First-principles data

calcium gallium tin germanide Ca4Ga8SnGe3 (I4/mmm) by r2SCAN meta-GGA → density of states within about 0.4 eV of the Fermi level 0.411 states/eV per atom
intermetallic Ti5Pt4Pd (P4/mmm), neutral Va_Ti (site 2 of 3), 40-atom supercell by GGA-PBEsol → density of states within about 0.4 eV of the Fermi level 1.001 states/eV per atom
intermetallic MgZr3Pd12 (P4/mmm), neutral Va_Zr (site 2 of 2), 32-atom supercell by GGA-PBEsol → density of states within about 0.4 eV of the Fermi level 0.648 states/eV per atom
intermetallic Ni7RhAl8 (Fd-3m), widely separated impurity pair by r²SCAN+rVV10 → density of states within about 0.4 eV of the Fermi level 0.430 states/eV per atom
intermetallic Au3Zn13 (Amm2), neutral Zn_Au (next to 1 Au and 11 Zn), 32-atom supercell by r²SCAN+SOC → density of states within about 0.4 eV of the Fermi level 0.280 states/eV per atom
intermetallic Ba3Mg3CuAu2 (P-62m) by GGA-PBEsol → density of states within about 0.4 eV of the Fermi level 0.670 states/eV per atom, energy of mixing from BaMgAu and BaMgCu in the P-62m structure 3.739 meV/atom
Ga2La6NO (Fm-3m), neutral Va_Ga, 30-atom supercell by r2SCAN meta-GGA → density of states within about 0.4 eV of the Fermi level 0.712 states/eV per atom
Ni5Pt3Si4 (I-42m) by r2SCAN meta-GGA → density of states within about 0.4 eV of the Fermi level 0.420 states/eV per atom, shear modulus (Hill average) 50.50 GPa, Young's modulus (Hill average) 139.7 GPa, energy of mixing from Pt2Si and Ni2Si in the I4/mmm structure -27.55 meV/atom, Poisson's ratio (Hill average) 0.383, longitudinal speed of sound in a polycrystal 5.109 km/s
intermetallic TiAg8 (I4/mmm) by r2SCAN meta-GGA (remark: doubtful) → density of states within about 0.4 eV of the Fermi level 0.542 states/eV per atom
intermetallic Ca2Rh3Ni (R-3m), Co_Ni, 1/4 substitution by BEEF-vdW → density of states within about 0.4 eV of the Fermi level 0.976 states/eV per atom, spin polarisation near the Fermi level -9.45 %, net spin moment of the cell 1.265 μB, largest spin moment on one atom 1.235 μB
intermetallic HfZr (P-6m2), neutral Va_Hf, (0001)-oriented, in-plane biaxial strain of +3%, supercell size 36 atoms by GGA-PBEsol → density of states within about 0.4 eV of the Fermi level 1.026 states/eV per atom
praseodymium palladium silicide PrPd2Si2 (I4/mmm) by GGA-PBEsol (remark: not the ground state; doubtful: the run may have ended in a false, metastable or unconverged electronic or spin state) → density of states within about 0.4 eV of the Fermi level 1.834 states/eV per atom, spin polarisation near the Fermi level 64.16 %